{"compound": "cesium mercury chloride (Cs2HgCl4)", "space_group": "P21, no. 4", "system": "+1.6% (010) biaxial strain", "method": "HSE06@PBE", "calculated smallest direct gap [eV]": 4.282}
{"compound": "CdSe", "system": "sheet", "method": "DFT-PBE", "electron affinity [eV]": 4.6}
{"compound": "antifluorite Rb2S", "space_group": "Fm-3m", "method": "GW (G0W0@PBE)", "calculated smallest direct gap [eV]": 4.050}
{"compound": "tungsten molybdenum nitride (W3Mo5N8)", "space_group": "P-3m1, no. 164", "system": "-3% (0001) biaxial strain", "method": "DFT-PBEsol", "calculated band gap [eV]": 0.0}